formula, theory, remark, mass density of the insulator [g/cc], insulator ε_∞
a-Ti0.9Ga0.1O1.95 in contact with GaN, r2SCAN, a learned potential made the glass, 3.49, 4.62
a-Ti0.8Nb0.2O2.1 in contact with 4H-SiC, r2SCAN, a learned potential made the glass, 3.52, 4.63
a-La0.5Ta0.5O1.71N0.19 in contact with 4H-SiC, r2SCAN, a learned potential made the glass, 6.93, 4.23
amorphous Ta2Zr2O9 on GaN, r2SCAN, a learned potential made the glass, 6.25, 4.12
a-P0.9Al0.1O2.4 in contact with 4H-SiC, r2SCAN, a learned potential made the glass, 1.85, 1.94
a-Ga0.7Si0.3O1.65 in contact with GaN, r2SCAN, a learned potential made the glass, 3.77, 2.77
amorphous Al0.7Mg0.3O0.98N0.25 on GaN, r2SCAN, a learned potential made the glass, 2.90, 3.00
a-Y0.5Zr0.5O1.27N0.32 in contact with 4H-SiC, r2SCAN, a learned potential made the glass, 5.15, 4.63